DFT results

initially bare monoclinic ZrO2 (-111) surface after exchanging 6.8 O nm⁻² for 2 Br apiece, reaction O(surface) + Br2(g) → 2 Br(surface) + 1/2 O2(g), 1.33 nm² cell; HSE06//r²SCAN+rVV10 (remark: not checked against measurements; a rebuilt layer, which a real surface needn't reach); mean differential reaction energy over the range from zero to this coverage 1.05 eV
W(110) + 4.7 F/nm² (adsorbed on the bare surface), reaction HF(g) → F(surface) + 1/2 H2(g), 0.85 nm² cell; rev-vdW-DF2//r²SCAN+rVV10 (remark: r2SCAN+rVV10 missed its lab check); mean differential reaction energy over the range from zero to this coverage -1.20 eV
Al(111) + 3.6 O/nm² (adsorbed on the bare surface), reaction H2O(g) → O(surface) + H2(g), 0.83 nm² cell; RPBE//r²SCAN+rVV10 (remark: r2SCAN+rVV10 missed its lab check); mean differential reaction energy over the range from zero to this coverage -1.67 eV
initially bare Mo(100), after adsorbing 10.1 N per nm², reaction NH3(g) → N(surface) + 3/2 H2(g), 0.79 nm² cell; r²SCAN+rVV10 (remark: this method missed its lab check; a rebuilt layer, which a real surface needn't reach; r2SCAN+rVV10's magnetism here may be an artefact); mean differential reaction energy over the range from zero to this coverage -1.14 eV